With optB88-vdW//rev-vdW-DF2, we obtain for Ru(Me-amd)2(CO)2 adsorbed on Ru(10-15) precovered with 5.9 Si per nm² (1.69 nm² cell, Me-amd: N,N'-dimethylacetamidinate) (remark: the same calculation in rev-vdW-DF2 missed its lab check on clean surfaces; an adsorbed state may be short-lived; the clean surface was searched harder than the layer; it binds differently on the clean surface) a change in adsorption energy from the clean surface (positive if weaker) of 2.86 eV.